crystal & space group & case & theory & remark & result \\
\hline
tetragonal Ti3Co5B2 & P4/mbm, No. 127 & neutral boron-site vacancy (V_B), 40-atom host supercell & DFT (PBEsol) & - & near-Fermi-level density of states (DOS, window half-width ≈ 0.4 eV) 0.608 states/eV per atom \\
tetragonal V3B2 & P4/mbm, No. 127 & lanthanum dopant on a vanadium site (La_V) (12-fold site), substituted fraction x = 1/18 & hybrid DFT (HSE06) & - & near-Fermi-level density of states (DOS, window half-width ≈ 0.4 eV) 0.272 states/eV per atom \\
RuScK2O6 & Fm-3m & Rb substituting for K, sublattice concentration 1/8 & mBEEF & - & near-Fermi-level density of states (DOS, window half-width ≈ 0.4 eV) 0.420 states/eV per atom \\
TiTa2Ru6Al3 & P-3m1 & - & DFT-LDA & - & near-Fermi-level density of states (DOS, window half-width ≈ 0.4 eV) 0.481 states/eV per atom \\
Au5Cu3 & P4/mmm & Ag substituting for Cu (site 1 of 2), 8.33% Ag & r²SCAN+SOC & - & near-Fermi-level density of states (DOS, window half-width ≈ 0.4 eV) 0.283 states/eV per atom \\
B2 PdCu & Pm-3m & - & rSCAN & doubtful: the average over energy may be far from the value at the Fermi level itself, and can even change the other way & near-Fermi-level density of states (DOS, window half-width ≈ 0.4 eV) 1.080 states/eV per atom \\
tetragonal VZn2Ga & P4/mmm, No. 123 & neutral gallium-site vacancy (v_Ga), 32-atom host supercell & hybrid DFT (HSE06) & - & near-Fermi-level density of states (DOS, window half-width ≈ 0.4 eV) 0.330 states/eV per atom \\
cubic Hf4Ru7Si6 & Im-3m, No. 229 & neutral ruthenium-site vacancy (V_Ru) (6-fold site), 34-atom host supercell & HSE03 & - & near-Fermi-level density of states (DOS, window half-width ≈ 0.4 eV) 0.506 states/eV per atom \\
Mg9In4 & I4/m & neutral In vacancy, 39-atom cell & DFT (r2SCAN) & - & near-Fermi-level density of states (DOS, window half-width ≈ 0.4 eV) 0.377 states/eV per atom \\
BaIrGa6 & P4/mmm & La substituting for Ba, 1 in 4 & r²SCAN+SOC & - & near-Fermi-level density of states (DOS, window half-width ≈ 0.4 eV) 0.364 states/eV per atom \\
trigonal Hf4Cr2CN5 & P-3m1, No. 164 & neutral hafnium-on-chromium antisite (Hf_Cr), 48-atom host supercell & DFT (PBEsol) & - & near-Fermi-level density of states (DOS, window half-width ≈ 0.4 eV) 0.290 states/eV per atom; spin polarization P close to the Fermi level -9.29 %; M_tot per cell 14.05 μB; maximum spin magnetic moment on a single atom 2.008 μB \\
FeRuCoNi & Fmmm & - & AM05 & - & near-Fermi-level density of states (DOS, window half-width ≈ 0.4 eV) 1.302 states/eV per atom; spin polarization P close to the Fermi level -0.69 %; maximum spin magnetic moment on a single atom 2.303 μB \\
monoclinic Zr2HfPdSi4 & Pm, No. 6 & - & LAK & - & near-Fermi-level density of states (DOS, window half-width ≈ 0.4 eV) 0.461 states/eV per atom \\
tetragonal TaPt6Ga & P4/mmm, No. 123 & neutral platinum-site vacancy (V_Pt) (next to 4 Ga and 8 Pt), 32-atom host supercell & rMS-RPBEl & - & near-Fermi-level density of states (DOS, window half-width ≈ 0.4 eV) 0.338 states/eV per atom \\
cubic Ni3Si & Pm-3m, No. 221 & platinum dopant on a silicon site (Pt_Si), substituted fraction x = 1/8 & DFT (r2SCAN) & - & near-Fermi-level density of states (DOS, window half-width ≈ 0.4 eV) 0.885 states/eV per atom \\
Pt7NiSi8 & Pm & Au substituting for Pt (site 7 of 7), 1 in 14 & DFT (r2SCAN) & - & near-Fermi-level density of states (DOS, window half-width ≈ 0.4 eV) 0.266 states/eV per atom \\